Computed values

compound & space group & theory & result \\
\hline
monoclinic Na$_{3}$Mn$_{2}$TaSe$_{6}$ & C2/m & r²SCAN & electron mass (along a) 0.60 m_e; electron mass (along b) 0.66 m_e; electron mass (normal to the ab plane) 6.0 m_e \\
Li2Ca5F12 & C2/m & r²SCAN & electron mass (along b) 0.60 m_e; electron mass (along a) 0.63 m_e; electron mass (normal to the ab plane) 0.70 m_e \\
trigonal InAlW$_{2}$O$_{8}$ & P-3m1 & r2SCAN+U & electron mass (in the ab plane) 2.6 m_e; electron mass (along c) 6.0 m_e \\
LiPr2RuO6 & P21/c & r²SCAN & electron mass (at 21° from [101]) 1.9 m_e; electron mass (along b) 3.8 m_e; electron mass (at 14° from [10−1]) 4.9 m_e \\